ScPd2Sb (I4/mmm) / r²SCAN / density of states at the Fermi energy including spin-orbit interaction: 0.19 per eV per atom
C4H12Cl2PdS2 (P21/c) / r²SCAN+rVV10 / average QTAIM atomic volume of Pd: 19.7 Å^3 / average QTAIM atomic volume of C: 10.7 Å^3 / average QTAIM atomic volume of H: 6.0 Å^3 / average QTAIM atomic volume of S: 19.8 Å^3 / average QTAIM atomic volume of Cl: 30.1 Å^3